Simulation summary

When Sb substituting for Si in C54 TiSi2 (space group Fddd) (under +2.4% of biaxial strain in the (001) plane, 4.17% Sb) is calculated with PBE, the unit cell dimension a is 4.919 angstrom, the lattice parameter b is 8.463 angstrom, the c-axis length is 8.565 angstrom, the average distance from the impurity site to the 10 nearest atoms is 2.811 angstrom and the ΔV/V (per-atom volumes) is 0.623 %. We ran PET-MAD-S 1.6+D3(BJ) (machine-learned potential) on Ga2AlAsSb2 (space group Imm2, #44) and found that its lowest optical-branch frequency at the BZ center (negative for an imaginary mode) is 60.03 1/cm.